compound	space group	case	functional	remark	result
Ga7Cs	R-3m, No. 166	-	HSE06+SOC	-	undoped Seebeck coefficient (300 K) -31 μV/K; undoped Seebeck coefficient (600 K) -44 μV/K; undoped Seebeck coefficient (900 K) -48 μV/K
BiAsO3	P21/c	-	r2SCAN+rVV10	-	isochoric specific heat at 298 K 0.299 J/(g K)
Ag2Pd3Ba	P6/mmm, No. 191	-	DFT-r2SCAN	-	plasma energy 3.7 eV; root mean square Fermi speed 0.58 ×10⁶ m/s; states of both spins at Fermi level 0.32 per eV per atom; electron phonon coupling lambda 0.21; transport electron phonon coupling 0.19; phonon energy below which half of the transport coupling lies 7.8 meV
AlGaO3	Pna21, No. 33	-	DFT-r2SCAN	-	rms displacement along one axis at 298 K (Ga) 0.060 Å; rms displacement along one axis at 298 K (Al) 0.064 Å; rms displacement along one axis at 298 K (O) 0.070 Å
V3O5F	Pmn21	-	DFT-HSE06	-	electronic permittivity 6.71; refractive index 2.59; birefringence 0.159; reflectance below the gap 0.196; electronic polarisability 14.4 Å³ per formula unit
TaDy3O7	C2221, No. 20	-	DFT-r2SCAN	-	elastic constant (C11) 192 GPa; elastic constant (C12) 83.1 GPa; elastic constant (C13) 113 GPa; elastic constant (C22) 305 GPa; elastic constant (C23) 117 GPa; elastic constant (C33) 328 GPa
PbFCl-type SmOCl	-	n-type conduction	r2SCAN+SOC	-	highest power factor over relaxation time (300 K) 12 ×10¹⁰ W/(m K² s); highest power factor over relaxation time (600 K) 30 ×10¹⁰ W/(m K² s); highest power factor over relaxation time (900 K) 51 ×10¹⁰ W/(m K² s)
K3Rh(C2O4)2Cl2·4H2O	C2/m, No. 12	n-type conduction	HSE06+SOC	The electrons are so heavy that they may hop rather than move in bands, which the calculation assumes	Seebeck coefficient at 300 K (doping 1e+18 per cm³) -731 μV/K; Seebeck coefficient at 300 K (doping 1e+19 per cm³) -532 μV/K; Seebeck coefficient at 300 K (doping 1e+20 per cm³) -333 μV/K; Seebeck coefficient at 300 K (doping 1e+21 per cm³) -121 μV/K